Calculated properties

| Compound | Space group | Method | Electron band mass [m_e] |
|---|---|---|---|
| CuAgS2C2O6F6 | R3 | LDA | 1.07 |